Computed values

With RPBE, we obtain for diffusion of Mg along the fcc Al Σ5 (310)[001] symmetric tilt GB (remark: the same calculation in r2SCAN missed its lab check) an energy barrier for migration along [001] of the pair formed by Mg on an Al site and an Al vacancy of 0.70 eV, an energy barrier for migration along [1-30] of the pair formed by Mg on an Al site and an Al vacancy of 0.85 eV, an E_m of the Mg interstitial/interstitialcy along [001] of 0.86 eV and an E_m of the Mg interstitial/interstitialcy along [1-30] of 0.96 eV. With r2SCAN meta-GGA, we obtain for an O atom (bonded to 2 Ga and 2 Zn; 2.94 Å from the defect) at an O vacancy holding one H (charge +1; as H on metal; the missing O was bonded to 1 Ga and 2 Zn; nearest metals Zn at 1.7 Å, Zn at 2.0 Å, Ga at 2.9 Å, Ga at 3.0 Å and Ga at 3.4 Å) in amorphous gallium zinc oxide with an atomic Ga:Zn ratio of 1:1 (remark: not checked against measurements; a learned potential made the glass; without the cell's charged background, about 0.2 eV higher per unit of positive charge; with the core hole its sign may differ) an initial-state O 1s core-level binding energy shift relative to the O average in the defect-free film of 0.89 eV and an initial-state O 1s core-level binding energy shift relative to the same atom in the defect-free structure of 0.01 eV. With r2SCAN meta-GGA, we obtain for N on O's site with added F near the interface of amorphous SiO2 on amorphous InGaZnO4 (model 2) (3.5 Å into the amorphous InGaZnO4 from interface 1) (remark: one site in one model; a metastable level in HSE06; the glass itself may hold the carrier; its depth differs with its charge; the same calculation in HSE06 missed its lab check) a thermodynamic transition level ε(-1/-2) relative to the valence band maximum of amorphous InGaZnO4 of 0.56 eV. With rev-vdW-DF2, we obtain for the transfer of one hydrogen atom from CH3OH* to the surface, leaving CH3O*, on Rh(111) initially covered with 1.9 EtCp groups/nm² (in-plane cell area 1.57 nm²) a d_TS(O-H), breaking bond of 1.52 Å, a TS imaginary mode frequency with a frozen slab (absolute value) of 503 cm⁻¹, a net charge on the adsorbate at the saddle point (Bader partitioning) of -0.33 e and a ZPE correction to the forward barrier of -0.19 eV. Calculations on N_O near the a-HfO2/a-InGa3Zn2O8 interface (mixed Ga/Hf coordination (2 Ga, 1 Hf), 1.5 Å inside a-InGa3Zn2O8 from interface 1) with HSE06 hybrid DFT (remark: one site in one model) yield a net spin magnetic moment in charge state +1 of 0.00 μB, a d_min of the N atom (bond to O, q = +1) of 1.441 Å and an IAO-based partial atomic charge on N at total charge +1 of -0.65 e. With r2SCAN on r2SCAN+rVV10 geometries, we obtain for a surface N atom (bonded to H and 2 Si, and to Zr of the adsorbate; 0.8 Å below the adsorbate-free surface's top heavy atom) beside intact adsorbed ZrCl4 on amorphous Si3N4 with 4.3 F and 4.3 NH per nm² (coverage 0.86 per nm²) (remark: one small patch, and a learned potential made the glass; the surface is metastable, as it has a lower form) a Bader atomic charge q(N) in the electronic ground state of -1.95 e and a final-state partial charge on N from Bader analysis, including the charge of the core hole of -1.58 e. Calculations on an extra lead atom in CH2-bridged organosilicate glass (SiCOH) with a CH2 bridge fraction of 0.25 (electron chemical potential at midgap) with DD-PBE0 on r2SCAN geometries (remark: not checked against measurements; the glass is a bond-switching model; no lower charge was tried) yield an energetically favoured charge state of 1 e. Calculations on F at a subsurface interstitial site of the Al/Ru-terminated RuAl(110) surface (weakest-bound F at 5.3 atoms/nm² (4/cell), most stable site at 2.15–4.3 Å depth, others still adsorbed) with rev-vdW-DF2 (remark: metastable, as a structure with a displaced host atom lies over 1 eV lower) yield a lowest of the three vibrational frequencies of F (host atoms fixed) of 194 cm⁻¹, a frequency ν of the second stiffest of the three localized F modes with the host held fixed of 311 cm⁻¹ and a wavenumber ν̃ of the highest of three localised fluorine vibrations in a static lattice of 429 cm⁻¹. Calculations on Au on Al's site in wurtzite AlN [P63mc] (net spin 3 μB at charge +1 and 2 μB at charge 0) with HSE06 + one-dimensional multiphonon theory (remark: other routes probably dominate; depends on where the coupling is taken; such values missed their lab check badly, and real capture can be far faster) yield a direct MPE hole capture cross section at 300 K (initial charge 0) of 1.6e-18 cm², a direct MPE hole capture cross section at 150 K (initial charge 0) of 1.3e-18 cm², a direct MPE hole capture cross section at 450 K (initial charge 0) of 2.3e-18 cm², a C_p (300 K, direct multiphonon capture, defect charge q = 0 before capture) of 1.5e-11 cm³/s and an activation energy of the hole capture cross section near 300 K for charge state 0 of 0.02 eV. With r2SCAN+rVV10, we obtain for the reaction O-Ti(OiPr)3* + H2O → O-Ti(OH)(OiPr)2* + iPrOH (co-reactant's ligand exchange; following O-H* + Ti(OiPr)4 → O-Ti(OiPr)3* + iPrOH; the grafted Ti is bonded to two O of the surface) on hydroxylated monoclinic HfO2(-111) with 2.3×10¹⁴ cm⁻² terminal and 2.3×10¹⁴ cm⁻² bridging OH groups (A = 1.31 nm² per surface cell) (remark: not checked against measurements) an adsorption energy before reaction (negative if bound) of -1.30 eV, an energy of the separated products relative to the separated reactants of 0.27 eV, a ΔE_rxn from the separated reactants to the adsorbed products, prior to desorption of 0.16 eV and an E_des (product) of 0.11 eV. Calculations on a Ga atom (bonded to 4 O; 3.23 Å from the defect) at interstitial H (charge -1; as a hydroxyl; nearest metals Ga at 2.3 Å, Ga at 2.7 Å, Ga at 2.7 Å, Ga at 2.7 Å and In at 2.8 Å) in amorphous indium gallium oxide with an atomic In:Ga ratio of 1:5 with LAK on r2SCAN geometries (remark: such values missed their lab check; a learned potential made the glass; metals trap two of the electrons, and in HSE06 such forms are almost never as stable as charge +1; includes a lasting rearrangement of the glass) yield a ⁷¹Ga C_Q of 14.3 MHz. Calculations on the reaction O-Co(C5H5)* + HCOOH → O-Co(O2CH)* + CpH (co-reactant's ligand exchange; following O-H* + CoCp2 → O-Co(C5H5)* + CpH; the grafted Co is bonded to one O and one OH of the surface) on OH-terminated α-cristobalite SiO2(101), 4.9 single SiOH/nm² (A = 1.63 nm² per surface cell) with transition-state theory on RPBE//r2SCAN+rVV10 (remark: r2SCAN+rVV10 missed its lab check on barriers; a lower path may exist; a spin crossing wasn't calculated; its electronic state is in doubt; the reference surface isn't in its lowest form) yield a log10 of the number of barrier crossings per second per free site from the gas at 1 Torr, 100 °C of -3.4, a log10 of the number of barrier crossings per second per free site from the gas at 1 Torr, 200 °C of -2.5, a log10 of the number of barrier crossings per second per free site from the gas at 1 Torr, 300 °C of -1.8, a log10 of the number of barrier crossings per second per free site from the gas at 1 Torr, 400 °C of -1.3, a log k (base 10, s⁻¹) referenced to the adsorbed state, T = 100 °C of 3.7 and a log k (base 10, s⁻¹) referenced to the adsorbed state, T = 200 °C of 5.8. With HSE06 hybrid DFT, we obtain for Ca on Ga's site next to Sn on Ga's site in beta-Ga2O3 [C2/m] (charge +1, spin 1/2, on the Ga site with 6 O at a mean 2.00 Å and the Ga site with 6 O at a mean 2.00 Å, about C1 symmetry, nucleus: Ga with 6 O at 1.93 to 2.06 Å, 2.06 Å from the atom with the most spin) (remark: the isotropic part lacks core polarization) a ⁶⁹Ga isotropic hyperfine coupling of -45.4 MHz and a b(⁶⁹Ga) (axial hf term, A∥ = a + 2b) of -0.56 MHz. Calculations on an intermediate of the gas-phase insertion SiHCl3 + GeH2 → GeH3SiCl3 (singlet, with both the old and the new bonds, off the path) with ωB97X-D3(BJ) yield a S_rel (298 K, 1 bar, separated reactants as zero) of -166.7 J/(mol K), an internuclear distance R(Si–H) of the additional bond between the two reactant fragments of 1.88 Å, a Mayer bond order of the additional Si–H bond between the two reactants of 0.29 and a net charge of the first reactant fragment from Hirshfeld population analysis of -0.14 e. Calculations on a surface W atom (bonded to H and 10 W; 0.1 Å below the adsorbate-free surface's top heavy atom) beside the adsorbed product of the step Ta(NMe2)5 → Ta(NMe2)4* + NMe2* on adsorbate-free W (110) facet (at a coverage of 0.88/nm²) with RPBE ΔSCF on r2SCAN+rVV10 geometries (remark: its lab check passed, but had no case like this; the product may have lower forms) yield an E_B(W 4f7/2) (E_F = 0, calibrated to one experimental line) of 31.05 eV and a ΔE_B(W 4f7/2) relative to the substrate line of -0.34 eV. Calculations on a F_i-Mg_Ga pair in wurtzite gallium mononitride (charge -1, spin 1/2, about Cs symmetry, nucleus: Ga with 4 N at 1.94 to 1.95 Å, 4.15 Å from the atom with the most spin, mean of 2 alike) with r2SCAN on HSE06 geometries (remark: the isotropic part lacks core polarization; in a test radical the isotropic part was over 25% off the all-electron value) yield a ⁶⁹Ga isotropic hyperfine coupling of -4.21 MHz and a b(⁶⁹Ga) (axial hf term, A∥ = a + 2b) of 1.82 MHz. Calculations on an ordered monolayer of the sulfonic acid C6H6O3S (R-SO3H → RSO3* + ½ H2, R = phenyl) on Pt(111) (clean surface) (molecules packed at 5 per nm², 2 to a cell) with rev-vdW-DF2 (remark: not checked against measurements) yield a Φ_bare of 5.96 eV. Calculations on ZrO2 in the tetragonal P42/nmc structure with Eu replacing 12.5% of the cations, charge-balanced by vacancies on 3.12% of the O sites (σ = 0, single SQS configuration, Zr28Eu4O62) with HSE06 on r2SCAN+rVV10 geometries (remark: not checked against measurements; 4f levels left out) yield a calculated band-gap energy (counting any defect levels) of 5.57 eV. With r2SCAN on HSE06 geometries, we obtain for a Zr_Al-Y_Al pair in alpha-aluminum(III) oxide (charge 0, spin 1/2, about C3 symmetry, nucleus: O with 3 Al at 1.83 to 1.98 Å and 1 Zr at 2.05 Å, 2.05 Å from the atom with the most spin, mean of 3 alike) an atomic spin population (Voronoi partitioning) of 0.030 electrons. Calculations on hydrogen at an interstitial site near the junction of orthorhombic-phase HfO2(100) and amorphous Al2O3 (3.5 Å inside a-Al2O3 from interface 1, coordinated by 1 O (q = +1) or 2 Al (q = -1)) with r2SCAN meta-GGA (remark: one site in one model; its depth differs with its charge; the same calculation in HSE06 missed its lab check) yield an effective correlation energy U (negative for negative-U behavior), charge state 0 of -2.99 eV. Calculations on oxygen at an interstitial site near the junction of orthorhombic-phase Hf0.5Zr0.5O2(100) and amorphous SiO2 (1.6 Å into the orthorhombic Hf0.5Zr0.5O2 from interface 2, bonded to 2 Hf + 1 O + 1 Zr at charge +2, bonded to 1 Hf + 2 Zr at charge -2) with HISS (remark: one site in one model; includes a wider rearrangement of the stack; the defect moves or rebonds away from this site; the same calculation in HSE06 missed its lab check) yield an ε(0/-2) − E_VBM (orthorhombic Hf0.5Zr0.5O2) of 2.67 eV. With HSE06 hybrid DFT, we obtain for a V_O-Ga_Sn pair in rutile tin(IV) oxide (Q = +2, S = 1/2, point group ~Cs) a net spin magnetization summed over all Ga sites of -0.01 electrons, a net spin magnetization summed over all O sites of 1.02 electrons and a net spin magnetization summed over all Sn sites of -0.01 electrons. With r2SCAN meta-GGA, we obtain for substitutional Ge on the Ti site in amorphous TiSi (averaged over sites) (remark: a learned potential made the glass) an electrons lost by Ge according to Bader charge analysis of -0.52 e, a Bader volume of Ge of 18.7 Å³, a Ge magnetic moment of 0 μB and a nearest-neighbour distance from Ge of 2.54 Å. With r2SCAN+rVV10 on rev-vdW-DF2 geometries, we obtain for an ordered monolayer of the carboxylic acid C8H8O2 (R-COOH → RCOO* + H*, R = benzyl, H* on a surface anion) on uncovered (10-10) surface of hexagonal wurtzite-type ZnO (molecules packed at 2.39 per nm², 2 to a cell) (remark: not checked against measurements) a reaction energy per molecule relative to the uncoated surface and gas-phase molecules (negative = favorable) of -3.17 eV. Calculations on the ligand transfer F* + AlCl(CH3)2 → CH3* + AlFCl(CH3), which hands CH3 to a top Hf atom (originally bonded to 6 F; already with 2 CH3 in place of as many F) on (100) HfF4 surface (surface area of 1.52 nm² per cell) with ωB97M-V//r2SCAN+rVV10 (remark: not checked against measurements; other bonds change too) yield a ΔE_rxn (separated reactants → adsorbed products, before desorption) of -0.70 eV. With HISS + one-dimensional multiphonon theory with HSE06 coupling, we obtain for an Ag_In center in bixbyite diindium trioxide [#206] (at the In site with 6 O neighbors (average distance 2.19 Å), spin moment 1 μB in the +1 charge state and 0 μB in the 0 charge state, with the +1 charge state in a metastable structure) (remark: other routes probably dominate; depends on where the coupling is taken; such values missed their lab check badly, and real capture can be far faster) a direct non-radiative multiphonon capture cross-section for electrons at 300 K, defect initially in charge state +1 of 5.9e-22 cm². Calculations on vacancy-mediated migration of Cu in platinum dialuminide (PtAl2) [#225] (Al-site species + V_Al pair, chemical-potential range cut off by elemental precipitation or spontaneous vacancies, stability against other compounds not imposed) with optB86b-vdW on r2SCAN geometries (remark: the same calculation in r2SCAN missed its lab check; diffusion in real samples may be far faster) yield an activation energy of diffusion with equilibrium vacancies, Pt-rich of 1.88 eV and an activation energy of diffusion with equilibrium vacancies, Al-rich of 3.20 eV. Calculations on the gas-phase dissociative ionization e⁻ + PMe2(tBu) → PMe(tBu)⁺ + CH3 + 2 e⁻ with CCSD(T)//ωB97X-D3(BJ) (remark: not checked against measurements) yield a thermochemical threshold at 0 K of 10.48 eV. With r2SCAN+rVV10 with HSE06 band edges, we obtain for a Si_Se center in orthorhombic germanium(II) selenide (remark: a charge may not be stable; a further charge may be stable) a most positive stable charge state of 2 e. With r2SCAN with semicore states, we obtain for an O atom (bonded to 2 Ga and 1 Zn at 1.82 to 2.06 Å) (the lower in coupling of 2 such) in amorphous gallium zinc oxide with an atomic Ga:Zn ratio of 5:1 (no defects, quench #4) (remark: such values missed their lab check; a learned potential made the glass) a nuclear quadrupole coupling constant C_Q of ¹⁷O of -3.40 MHz. Calculations on O penetration into hexagonal MoSi2 through its Si-terminated (10-11) surface (1.4 × 10¹⁴ O atoms/cm², from the preferred adsorption site to the preferred site up to 2.15 Å below the surface) with rev-vdW-DF2 + harmonic transition-state theory (remark: not checked against measurements; the saddle leads to a state with a displaced host atom) yield a decimal logarithm of the rate constant k in reciprocal seconds at 200 °C of -12.9, a decimal logarithm of the rate constant k in reciprocal seconds at 300 °C of -8.4 and a decimal logarithm of the rate constant k in reciprocal seconds at 400 °C of -5.2. With r2SCAN+rVV10 + harmonic transition-state theory on rescaled r2SCAN geometries and vibrations, we obtain for Br migration by the interstitial mechanism in Ti5Si3 [P63/mcm] (in the fastest direction, along [001]) (remark: not checked against measurements; one saddle of the network is mostly a move of host atoms, with an assumed prefactor) a log10 of the diffusion coefficient in m²/s at 100 °C of -45.2, a log10 of the diffusion coefficient in m²/s at 400 °C of -28.0, a log10 of the diffusion coefficient in m²/s at 800 °C of -20.0, a diffusion E_a (local Arrhenius slope, 400 °C) of 2.86 eV and a base-10 logarithm of the Arrhenius prefactor for diffusion in m²/s at 400 °C of -6.6.